Q: What does HSE06 on r2SCAN geometries give for an O atom (bonded to 3 In and 1 Zn; to 2 In and 2 Zn without the defect; 2.54 Å from the defect) at an O vacancy holding one H (charge -1; as H on metal; the missing O was bonded to 2 In and 1 Zn; nearest metals In at 1.6 Å, In at 1.8 Å, Zn at 2.2 Å, Zn at 2.6 Å and In at 3.4 Å) in a-InGaZnO4 (low density, 5.24 g/cc) (remark: such values missed their lab check; a learned potential made the glass; metals trap two of the electrons, and in HSE06 such forms are almost never as stable as charge +1)?
A: The ¹⁷O quadrupolar coupling constant C_Q is 1.91 MHz.